Simulation summary

crystal & case & functional & remark & result \\
\hline
gaseous Si(OMe)3(StBu) & name: (tert-butanethiolato)trimethoxysilane & G0W0@ωB97X-D3(BJ)//ωB97X-D3(BJ) & - & vertical ionization energy from occupied level 7 (counted from the HOMO, degenerate levels as one) 12.1 eV; vertical ionization energy from occupied level 8 (counted from the HOMO, degenerate levels as one) 12.1 eV; vertical ionization energy from occupied level 9 (counted from the HOMO, degenerate levels as one) 12.7 eV; vertical ionization energy from occupied level 10 (counted from the HOMO, degenerate levels as one) 13.1 eV; vertical ionization energy from occupied level 11 (counted from the HOMO, degenerate levels as one) 13.9 eV; vertical ionization energy from occupied level 12 (counted from the HOMO, degenerate levels as one) 15.1 eV \\
gaseous Nb(NtBu) & name: (tert-butylimido)niobium & G0W0@ωB97X-D3(BJ)//ωB97X-D3(BJ) & not checked against measurements & vertical ionization energy from occupied level 7 (counted from the HOMO, degenerate levels as one) 13.6 eV; vertical ionization energy from occupied level 8 (counted from the HOMO, degenerate levels as one) 14.9 eV; vertical ionization energy from occupied level 9 (counted from the HOMO, degenerate levels as one) 14.9 eV; vertical ionization energy from occupied level 10 (counted from the HOMO, degenerate levels as one) 17.1 eV; vertical ionization energy from occupied level 11 (counted from the HOMO, degenerate levels as one) 22.0 eV; vertical ionization energy from occupied level 12 (counted from the HOMO, degenerate levels as one) 22.1 eV \\
gaseous Cu(acac)(C2Me2) & name: (acetylacetonato)(2-butyne)copper & G0W0@ωB97X-D3(BJ)//ωB97X-D3(BJ) & not checked against measurements & vertical ionization energy from occupied level 7 (counted from the HOMO, degenerate levels as one) 10.3 eV; vertical ionization energy from occupied level 8 (counted from the HOMO, degenerate levels as one) 10.8 eV; vertical ionization energy from occupied level 9 (counted from the HOMO, degenerate levels as one) 11.5 eV; vertical ionization energy from occupied level 10 (counted from the HOMO, degenerate levels as one) 12.0 eV; vertical ionization energy from occupied level 11 (counted from the HOMO, degenerate levels as one) 12.6 eV; vertical ionization energy from occupied level 12 (counted from the HOMO, degenerate levels as one) 13.3 eV \\
gaseous NEt2 & name: diethylaminyl radical & G0W0@ωB97X-D3(BJ)//ωB97X-D3(BJ) & not checked against measurements & vertical ionization energy from occupied level 7 (counted from the HOMO, degenerate levels as one) 13.9 eV; vertical ionization energy from occupied level 8 (counted from the HOMO, degenerate levels as one) 14.6 eV; vertical ionization energy from occupied level 9 (counted from the HOMO, degenerate levels as one) 15.3 eV; vertical ionization energy from occupied level 10 (counted from the HOMO, degenerate levels as one) 16.0 eV; vertical ionization energy from occupied level 11 (counted from the HOMO, degenerate levels as one) 16.1 eV; vertical ionization energy from occupied level 12 (counted from the HOMO, degenerate levels as one) 16.6 eV \\
gaseous AgCl(C2H4) & name: chloro(ethylene)silver & G0W0@ωB97X-D3(BJ)//ωB97X-D3(BJ) & not checked against measurements & vertical ionization energy from occupied level 7 (counted from the HOMO, degenerate levels as one) 14.8 eV; vertical ionization energy from occupied level 8 (counted from the HOMO, degenerate levels as one) 16.6 eV; vertical ionization energy from occupied level 9 (counted from the HOMO, degenerate levels as one) 18.0 eV; vertical ionization energy from occupied level 10 (counted from the HOMO, degenerate levels as one) 21.3 eV; vertical ionization energy from occupied level 11 (counted from the HOMO, degenerate levels as one) 22.6 eV; vertical ionization energy from occupied level 12 (counted from the HOMO, degenerate levels as one) 26.4 eV \\
gaseous SiHCl3 & name: trichlorosilane (TCS) & G0W0@ωB97X-D3(BJ)//ωB97X-D3(BJ) & not checked against measurements & vertical ionization energy from occupied level 7 (counted from the HOMO, degenerate levels as one) 25.7 eV; vertical ionization energy from occupied level 8 (counted from the HOMO, degenerate levels as one) 26.7 eV \\
gaseous Zr(NMe2)(OH)2 & name: (dimethylamido)dihydroxozirconium & G0W0@ωB97X-D3(BJ)//ωB97X-D3(BJ) & not checked against measurements & vertical ionization energy from occupied level 7 (counted from the HOMO, degenerate levels as one) 13.0 eV; vertical ionization energy from occupied level 8 (counted from the HOMO, degenerate levels as one) 13.7 eV; vertical ionization energy from occupied level 9 (counted from the HOMO, degenerate levels as one) 14.9 eV; vertical ionization energy from occupied level 10 (counted from the HOMO, degenerate levels as one) 15.3 eV; vertical ionization energy from occupied level 11 (counted from the HOMO, degenerate levels as one) 15.5 eV; vertical ionization energy from occupied level 12 (counted from the HOMO, degenerate levels as one) 15.8 eV \\
gaseous VMe & name: methylvanadium & G0W0@ωB97X-D3(BJ)//ωB97X-D3(BJ) & not checked against measurements & vertical ionization energy from occupied level 7 (counted from the HOMO, degenerate levels as one) 20.7 eV \\
gaseous SiMe(OSiH3) & name: methyl(siloxo)silicon & G0W0@ωB97X-D3(BJ)//ωB97X-D3(BJ) & - & vertical ionization energy from occupied level 7 (counted from the HOMO, degenerate levels as one) 16.4 eV; vertical ionization energy from occupied level 8 (counted from the HOMO, degenerate levels as one) 19.1 eV \\
gaseous Hf(OMe) & name: methoxohafnium & G0W0@ωB97X-D3(BJ)//ωB97X-D3(BJ) & not checked against measurements & vertical ionization energy from occupied level 7 (counted from the HOMO, degenerate levels as one) 22.4 eV; vertical ionization energy from occupied level 8 (counted from the HOMO, degenerate levels as one) 30.5 eV; vertical ionization energy from occupied level 9 (counted from the HOMO, degenerate levels as one) 39.9 eV \\
gaseous Ti(OMe) & name: methoxotitanium & G0W0@ωB97X-D3(BJ)//ωB97X-D3(BJ) & not checked against measurements; a ground state's spin is unsure & vertical ionization energy from occupied level 7 (counted from the HOMO, degenerate levels as one) 15.0 eV; vertical ionization energy from occupied level 8 (counted from the HOMO, degenerate levels as one) 21.5 eV; vertical ionization energy from occupied level 9 (counted from the HOMO, degenerate levels as one) 29.6 eV \\
gaseous W(C6H6)2 & name: bis(benzene)tungsten & G0W0@ωB97X-D3(BJ)//ωB97X-D3(BJ) & not checked against measurements & vertical ionization energy from occupied level 7 (counted from the HOMO, degenerate levels as one) 13.4 eV; vertical ionization energy from occupied level 8 (counted from the HOMO, degenerate levels as one) 14.6 eV; vertical ionization energy from occupied level 9 (counted from the HOMO, degenerate levels as one) 14.6 eV; vertical ionization energy from occupied level 10 (counted from the HOMO, degenerate levels as one) 15.7 eV; vertical ionization energy from occupied level 11 (counted from the HOMO, degenerate levels as one) 17.2 eV; vertical ionization energy from occupied level 12 (counted from the HOMO, degenerate levels as one) 17.5 eV \\
gaseous ReO2(OH) & name: hydroxodioxorhenium & G0W0@ωB97X-D3(BJ)//ωB97X-D3(BJ) & not checked against measurements & vertical ionization energy from occupied level 7 (counted from the HOMO, degenerate levels as one) 14.7 eV; vertical ionization energy from occupied level 8 (counted from the HOMO, degenerate levels as one) 15.2 eV; vertical ionization energy from occupied level 9 (counted from the HOMO, degenerate levels as one) 15.9 eV; vertical ionization energy from occupied level 10 (counted from the HOMO, degenerate levels as one) 19.5 eV; vertical ionization energy from occupied level 11 (counted from the HOMO, degenerate levels as one) 29.0 eV; vertical ionization energy from occupied level 12 (counted from the HOMO, degenerate levels as one) 29.6 eV \\
gaseous MoClBr2 & name: dibromochloromolybdenum & G0W0@ωB97X-D3(BJ)//ωB97X-D3(BJ) & not checked against measurements & vertical ionization energy from occupied level 7 (counted from the HOMO, degenerate levels as one) 12.2 eV; vertical ionization energy from occupied level 8 (counted from the HOMO, degenerate levels as one) 12.3 eV; vertical ionization energy from occupied level 9 (counted from the HOMO, degenerate levels as one) 12.8 eV; vertical ionization energy from occupied level 10 (counted from the HOMO, degenerate levels as one) 12.9 eV; vertical ionization energy from occupied level 11 (counted from the HOMO, degenerate levels as one) 13.0 eV; vertical ionization energy from occupied level 12 (counted from the HOMO, degenerate levels as one) 13.2 eV \\
gaseous C2F3Br & name: bromotrifluoroethylene & G0W0@ωB97X-D3(BJ)//ωB97X-D3(BJ) & - & vertical ionization energy from occupied level 7 (counted from the HOMO, degenerate levels as one) 17.3 eV; vertical ionization energy from occupied level 8 (counted from the HOMO, degenerate levels as one) 17.6 eV; vertical ionization energy from occupied level 9 (counted from the HOMO, degenerate levels as one) 18.9 eV; vertical ionization energy from occupied level 10 (counted from the HOMO, degenerate levels as one) 20.0 eV \\
gaseous SiCl3(hmds) & name: (bis(trimethylsilyl)amino)trichlorosilane & G0W0@ωB97X-D3(BJ)//ωB97X-D3(BJ) & - & vertical ionization energy from occupied level 7 (counted from the HOMO, degenerate levels as one) 12.5 eV; vertical ionization energy from occupied level 8 (counted from the HOMO, degenerate levels as one) 13.5 eV; vertical ionization energy from occupied level 9 (counted from the HOMO, degenerate levels as one) 13.9 eV; vertical ionization energy from occupied level 10 (counted from the HOMO, degenerate levels as one) 14.4 eV; vertical ionization energy from occupied level 11 (counted from the HOMO, degenerate levels as one) 14.7 eV; vertical ionization energy from occupied level 12 (counted from the HOMO, degenerate levels as one) 14.7 eV \\